First-principles data

crystal & space group & case & theory & remark & result & measured \\
\hline
manganese telluride (MnTe) & Cmc2$_1$ & +0.75% strain applied along the [010] axis & GGA-PBEsol & doubtful & m$_h$* (harmonic average over directions) 1.415 m₀ & MnTe (hexagonal, P63/mmc): hole mass = 0.47 m_e (5e+19 carriers per cm³, 77 to 240 K, p-type, from thermopower) \\
Bi$_2$GeTe$_4$ & - & 2D slab, -0.8% in-plane uniaxial strain perpendicular to the shortest lattice vector & GGA-PBE & - & electron band mass 0.11 m₀ & - \\
witherite (barium carbonate) & - & - & GLLB-SC & - & calculated energy gap 8.07 eV & - \\
Ge$_5$SnV$_4$ & I-4 & cell parameters taken from SnSi$_4$Ge$_5$ & GGA-PBEsol & - & DOS within ~0.2 eV of E$_F$ 0.696 states/eV per atom & - \\
C$_4$ErTi & Pmmm & cell parameters taken from ErHfC$_4$ & r²SCAN & - & calculated energy gap 0.00 eV & - \\
titanium tribromide (TiBr$_3$) & - & 2D slab, both in-plane lattice constants changed by -0.75% & GGA-PBEsol & - & net spin moment 0.25 μ_B/atom & - \\
t-selenium & - & +3% strain applied along the [11-20] axis & PET-MAD-S 1.6+D3(BJ) (machine-learned potential) & doubtful: it relaxed to a cell whose proportions differ from the given one's by over 8% & E(ε) − E(0) 0.544 meV per atom; uniaxial stress (tension positive) 0.181 GPa & - \\
gallium nitride (GaN) & - & - & PBE+D3(BJ) & - & frequency of the lowest Γ-point optical mode (negative values denote imaginary frequencies) 136.7 cm-1; direction-averaged optical dielectric constant 5.853; long-wavelength index of refraction (isotropic average) 2.419 & electronic permittivity = 5.35, refractive index = 2.29 (300 K, infrared) \\
Ge$_2$Pt$_3$ & Cmcm & +2.4% strain applied along the [010] axis & GGA-PBEsol & - & DOS within ~0.2 eV of E$_F$ 0.398 states/eV per atom; E(ε) − E(0) 3.767 meV per atom; uniaxial stress (tension positive) 3.267 GPa & - \\
ZrNi4As2 & P42/mnm & +1% biaxial strain in the (001) plane & GGA-PBEsol & - & atomic volume 13.1 Å3/atom & - \\
KAg2Cl3 & Immm & on the lattice of KNa2Cl3 & GGA-PBEsol & - & frequency of the lowest Γ-point optical mode (negative values denote imaginary frequencies) -96.16 cm-1 & - \\
scandium oxide (Sc$_2$O$_3$) & R-3c & - & MS2 & - & electron band mass 1.72 m₀ & - \\